DFT results

harmonic transition-state theory on rev-vdW-DF2 run on the reaction Mo(C2H5)Cl3* + H* → MoCl3* + C2H6* on Mo(110) (remark: this method missed its lab check on barriers; further bonds break past the saddle) finished: log10(k_rev/s⁻¹) at 300 °C, per site at unit coverages = 12.3
harmonic transition-state theory on optB88-vdW//rev-vdW-DF2 run on elementary step IrF5* + AlH3F* → IrHF5* + AlH2F* on Al/Ir-terminated IrAl(110) (remark: the same calculation in rev-vdW-DF2 missed its lab check on barriers; a bond is so stretched that an adsorbate may be little more than its pieces; only an estimate, as no saddle converged) finished: log10(k_rev/s⁻¹) at 300 °C, per site at unit coverages = 9.1
harmonic transition-state theory on rev-vdW-DF2 run on adsorbed MoO2Cl2 + adsorbed H → adsorbed MoO2Cl + adsorbed HCl on Si-terminated tetragonal MoSi2(112) (remark: this method missed its lab check on barriers; the surface itself rearranges; a lower path, on which other bonds change too, may exist; only an estimate, as no saddle converged) finished: log10(k_rev/s⁻¹) at 300 °C, per site at unit coverages = -0.7
harmonic transition-state theory on optB88-vdW//rev-vdW-DF2 run on Al(CH3)2* + TiBr4* -> Al(CH3)2Br* + TiBr3* on γ-TiAl(110) with Al termination (remark: the same calculation in rev-vdW-DF2 missed its lab check on barriers) finished: log10(k_rev/s⁻¹) at 300 °C, per site at unit coverages = 11.5
harmonic transition-state theory on RPBE//rev-vdW-DF2 run on the reaction cyclo[CH2CH2CH2CH2CH2CH2]* → cyclo[CH2CH2CH2CH2CH2CH]* + H* on Ru(0001) finished: log10(k_rev/s⁻¹) at 300 °C, per site at unit coverages = 7.4, log10 γ at 300 °C, γ = reaction probability per gas-surface collision = -13.8
harmonic transition-state theory on r2SCAN+rVV10//rev-vdW-DF2 run on reaction Mo(N(CH3)2)4* → Mo(N(CH3)2)3* + N(CH3)2* on Mo/N-terminated β-Mo2N(001) (remark: the same calculation in rev-vdW-DF2 missed its lab check on barriers) finished: log10(k_rev/s⁻¹) at 300 °C, per site at unit coverages = 1.5, log10 γ at 300 °C, γ = reaction probability per gas-surface collision = 0.0
harmonic transition-state theory on r2SCAN+rVV10//rev-vdW-DF2 run on the reaction Al(acac)(CH3)* → Al(acac)* + CH3* on Al-terminated θ-CuAl2(001) precovered with 10.9 O per nm², 1.46 nm² cell, acac: acetylacetonate (remark: the same calculation in rev-vdW-DF2 missed its lab check on clean surfaces' barriers; the surface itself rearranges; the layer rearranges into a lower form than its reference; an adsorbed state may be short-lived; the layer has a lower arrangement that the search missed; the barrier may be too high, as the path starts above the reactants' lowest state; counts from the reactant's rearranged layer; the top may be too high, as its layer is in a higher form than the reactant's; may include a further rebuilding of the surface; the path may rise further; only an estimate, as no saddle converged) finished: log10(k_rev/s⁻¹) at 300 °C, per site at unit coverages = -6.0
harmonic transition-state theory on rev-vdW-DF2 run on AlHF(a) → AlF(a) + H(a) on RhAl(110)-Al/Rh (remark: this method missed its lab check on barriers) finished: log10(k_rev/s⁻¹) at 300 °C, per site at unit coverages = 11.9
harmonic transition-state theory on r2SCAN+rVV10//rev-vdW-DF2 run on the reaction H2O* + O* → 2 OH* on Si-terminated PtSi(011) (axes b < a < c) (remark: the same calculation in rev-vdW-DF2 missed its lab check on barriers) finished: log10(k_rev/s⁻¹) at 300 °C, per site at unit coverages = -8.2
harmonic transition-state theory on RPBE//rev-vdW-DF2 run on reaction CO* → C* + O* on Si-terminated CoSi2(111) precovered with 16.1 Si per nm², periodic surface cell of 1.12 square nanometres (remark: the surface itself rearranges) finished: log10(k_rev/s⁻¹) at 300 °C, per site at unit coverages = 1.6
harmonic transition-state theory on RPBE//rev-vdW-DF2 run on CH3C(ads) → CH3(ads) + C(ads) on Al-terminated Al3Ti(110) (remark: a lower minimum than the products' lies just after the saddle) finished: log10(k_rev/s⁻¹) at 300 °C, per site at unit coverages = 1.9
harmonic transition-state theory on r2SCAN+rVV10//rev-vdW-DF2 run on the reaction CH2NC* → CHNC* + H* on Sc/Si-terminated ScSi(010) (axes c < a < b) (remark: the same calculation in rev-vdW-DF2 missed its lab check on barriers; the program warned about an electronic state) finished: log10(k_rev/s⁻¹) at 300 °C, per site at unit coverages = 5.7
harmonic transition-state theory on RPBE//rev-vdW-DF2 run on elementary step *NbCl → *Nb + *Cl on the Si-terminated (10-12) surface of NbSi2 (remark: the surface itself rearranges) finished: log10(k_rev/s⁻¹) at 300 °C, per site at unit coverages = 9.8
harmonic transition-state theory on optB88-vdW//rev-vdW-DF2 run on step in which adsorbed Ti(CH3)2 and adsorbed H react to give adsorbed Ti(CH3) and adsorbed CH4 on N/Ti-terminated TiN(100) (remark: the same calculation in rev-vdW-DF2 missed its lab check on barriers; only an estimate, as no saddle converged) finished: log10(k_rev/s⁻¹) at 300 °C, per site at unit coverages = 12.2
harmonic transition-state theory on optB88-vdW//rev-vdW-DF2 run on step in which adsorbed AlH3Cl and adsorbed RuCl3 react to give adsorbed RuHCl3 and adsorbed AlH2Cl on Al-terminated RuAl(100) (remark: the same calculation in rev-vdW-DF2 missed its lab check on barriers; the barrier may be far too high, as the path may not begin at the reactant's lowest pose; no saddle was found on the path) finished: log10(k_rev/s⁻¹) at 300 °C, per site at unit coverages = 5.7
harmonic transition-state theory on optB88-vdW//rev-vdW-DF2 run on dissociation of adsorbed SiBrI2 into SiBrI* and I* on Si-terminated TaSi2(10-12) (remark: the same calculation in rev-vdW-DF2 missed its lab check on barriers; the surface itself rearranges) finished: log10(k_rev/s⁻¹) at 300 °C, per site at unit coverages = 8.8
harmonic transition-state theory on rev-vdW-DF2 run on elementary step *SiCl3N(C(CH3)(NCH3))(CH3) → *SiCl2N(C(CH3)(NCH3))(CH3) + *Cl over IrSi(011) (Si-terminated, cell with b < a < c) (remark: this method missed its lab check on barriers; DFT didn't follow the whole path) finished: log10(k_rev/s⁻¹) at 300 °C, per site at unit coverages = -9.2, log10 γ at 300 °C, γ = reaction probability per gas-surface collision = 0.0
harmonic transition-state theory on RPBE//rev-vdW-DF2 run on the reaction H2O* + F* → HF* + OH* on W(110) finished: log10(k_rev/s⁻¹) at 300 °C, per site at unit coverages = 10.9
harmonic transition-state theory on optB88-vdW//rev-vdW-DF2 run on CH2C(CH2)NCHC* → CH2C(CH2)N* + CHC* on Ni-terminated δ-Ni2Si(100) (b < a < c) (remark: the same calculation in rev-vdW-DF2 missed its lab check on barriers) finished: log10(k_rev/s⁻¹) at 300 °C, per site at unit coverages = 2.2
harmonic transition-state theory on rev-vdW-DF2 run on scission of surface-bound CCCC into surface-bound CCC and a carbon adatom on the Ni/Si termination of NiSi(111) (remark: this method missed its lab check on barriers; the surface itself rearranges; the saddle has no imaginary mode on a rigid slab; the barrier may be too low, as DFT didn't follow the whole path; the barrier may be far too high, as the path may not begin at the reactant's lowest pose) finished: log10(k_rev/s⁻¹) at 300 °C, per site at unit coverages = -1.7
harmonic transition-state theory on RPBE//rev-vdW-DF2 run on BBB(a) → B2(a) + B(a) on Al3Sc(111)-Al/Sc (remark: the surface itself rearranges; an adsorbed atom has sunk below the surface) finished: log10(k_rev/s⁻¹) at 300 °C, per site at unit coverages = -1.8
harmonic transition-state theory on RPBE//rev-vdW-DF2 run on dissociation of adsorbed SiF3CH3 into adsorbed CH3 and SiF3 on the Si-terminated NiSi2(111) surface finished: log10(k_rev/s⁻¹) at 300 °C, per site at unit coverages = -8.5, log10 γ at 300 °C, γ = reaction probability per gas-surface collision = -23.3
harmonic transition-state theory on RPBE//rev-vdW-DF2 run on dissociation of adsorbed Si2H6 into adsorbed SiH3SiH2 and H on the Si-terminated (111) surface of C54-phase TiSi2 with 8.8 preadsorbed Si atoms per nm², periodic surface cell of 1.36 square nanometres finished: log10(k_rev/s⁻¹) at 300 °C, per site at unit coverages = 0.0, log10 γ at 300 °C, γ = reaction probability per gas-surface collision = -13.3
harmonic transition-state theory on RPBE//rev-vdW-DF2 run on C2H6* dissociation to C2H5* + H* at the (111) surface of platinum finished: log10(k_rev/s⁻¹) at 300 °C, per site at unit coverages = 6.4, log10 γ at 300 °C, γ = reaction probability per gas-surface collision = -11.2
harmonic transition-state theory on RPBE//rev-vdW-DF2 run on surface reaction Ni(acac)2(ads) → Ni(acac)(ads) + acac(ads) on Ni(111), acac: acetylacetonate (remark: close to its periodic image, so may depend on the cell's size; no saddle, and the path may rise further) finished: log10(k_rev/s⁻¹) at 300 °C, per site at unit coverages = 2.5, log10 γ at 300 °C, γ = reaction probability per gas-surface collision = -22.4
harmonic transition-state theory on optB88-vdW//rev-vdW-DF2 run on reaction AlH2(Me-amd)* → AlH(Me-amd)* + H* on Al/Co-terminated CoAl(110), Me-amd: N,N'-dimethylacetamidinate (remark: the same calculation in rev-vdW-DF2 missed its lab check on barriers) finished: log10(k_rev/s⁻¹) at 300 °C, per site at unit coverages = 12.0, log10 γ at 300 °C, γ = reaction probability per gas-surface collision = 0.0
harmonic transition-state theory on optB88-vdW//rev-vdW-DF2 run on dissociation of SiI2* into SiI* and I* on the Si-terminated TiSi(210) surface (lattice parameters b < c < a) (remark: the same calculation in rev-vdW-DF2 missed its lab check on barriers) finished: log10(k_rev/s⁻¹) at 300 °C, per site at unit coverages = 13.0, log10 γ at 300 °C, γ = reaction probability per gas-surface collision = 0.0
harmonic transition-state theory on r2SCAN+rVV10//rev-vdW-DF2 run on AlHI* dissociation to AlI* + H* at the (111) surface of copper (remark: the same calculation in rev-vdW-DF2 missed its lab check on barriers) finished: log10(k_rev/s⁻¹) at 300 °C, per site at unit coverages = 10.6
harmonic transition-state theory on optB88-vdW//rev-vdW-DF2 run on SiSiSi* dissociation to Si2* + Si* at the (211) surface of iridium (remark: the same calculation in rev-vdW-DF2 missed its lab check on barriers; the barrier may be too low, as DFT didn't follow the whole path) finished: log10(k_rev/s⁻¹) at 300 °C, per site at unit coverages = 12.9
harmonic transition-state theory on RPBE//rev-vdW-DF2 run on COH_ad → OH_ad + Cad step on the Ru/Si-terminated RuSi(110) slab (CsCl-type lattice) (remark: the surface itself rearranges; a lower minimum than the products' lies just after the saddle) finished: log10(k_rev/s⁻¹) at 300 °C, per site at unit coverages = 1.2
harmonic transition-state theory on optB88-vdW//rev-vdW-DF2 run on reaction SiC* → C* + Si* on Si-terminated MnP-type RhSi(011) (axes b < a < c) (remark: the same calculation in rev-vdW-DF2 missed its lab check on barriers) finished: log10(k_rev/s⁻¹) at 300 °C, per site at unit coverages = 9.6
harmonic transition-state theory on RPBE//rev-vdW-DF2 run on the reaction SiH4* → SiH3* + H* on Rh(111) precovered with 1.3 acac per nm², 1.57 nm² cell, acac: acetylacetonate (remark: a bond is so stretched that an adsorbate may be little more than its pieces; an adsorbed state may be short-lived; the path may rise further; only an estimate, as no saddle converged; further bonds break past the saddle) finished: log10(k_rev/s⁻¹) at 300 °C, per site at unit coverages = -4.8